First-principles data

Formula  System  Method  Remark  Pseudocubic short-axis length [Å]  Intermediate pseudo-cubic cell parameter [Å]  Longest edge of the pseudocubic cell [Å]
antipolar orthorhombic (Pbca) HfO2 with Gd on 6.25% of the cation sites and compensating vacancies on 1.56% of the O sites  clamped to the polar phase's (001) plane at -2% biaxial strain, in its own lowest orientation, one quasi-random Hf30Gd2O63 cell  DFT-LDA  not checked against measurements  4.896  5.095  5.208
antipolar orthorhombic (Pbca) ZrO2 with Sr on 6.25% of the cation sites and Mo on 6.25% of the cation sites  stress-free, one quasi-random Zr28Sr2Mo2O64 cell  r2SCAN+rVV10  not checked against measurements  5.060  5.112  5.267
tetragonal P42/nmc HfO2 with Y and W substituting 12.5% and 6.25% of the cations, respectively  stress-free, one quasi-random Hf26Y4W2O64 cell  HSE06 hybrid DFT  not checked against measurements; the tetragonal cell is distorted, and is tetragonal only on average  5.087  5.121  5.211
antipolar Pbca phase of HfO2 with Er substituted on 6.25% of the cation sites and 1.56% of the O sites vacant for charge compensation  clamped to the polar phase's (111) plane at 0% biaxial strain, in its own lowest orientation, one quasi-random Hf30Er2O63 cell  DFT (PBEsol)  not checked against measurements  5.035  5.067  5.223
HfO2 (polar orthorhombic Pca2₁) doped with Al on 12.5% of the cation sublattice and charge-balanced by vacancies on 3.12% of O sites  clamped to the polar phase's (001) plane at +2% biaxial strain, in its own lowest orientation, one quasi-random Hf28Al4O62 cell  DFT (PBEsol)  not checked against measurements; the best-oriented polar phase is strongly distorted  4.933  5.076  5.348
polar orthorhombic (Pca21) Hf0.5Zr0.5O2 with Ba on 6.25% of the cation sites and compensating vacancies on 3.12% of the O sites  clamped to the polar phase's (111) plane at -2% biaxial strain, in its own lowest orientation, one quasi-random Hf15Zr15Ba2O62 cell  r2SCAN+rVV10  not checked against measurements  4.997  5.084  5.257
Pr-doped Pbcn HfO2 (6.25 cat.% Pr) with compensating O vacancies on 1.56% of O sites  stress-free, one quasi-random Hf30Pr2O63 cell  r2SCAN+rVV10  not checked against measurements  4.971  5.208  5.644
antipolar Pbca phase of HfO2 with Y substituted on 12.5% of the cation sites and 3.12% of the O sites vacant for charge compensation  clamped to the polar phase's (111) plane at -2% biaxial strain, in its own lowest orientation, one quasi-random Hf28Y4O62 cell  r2SCAN meta-GGA  not checked against measurements  5.048  5.094  5.194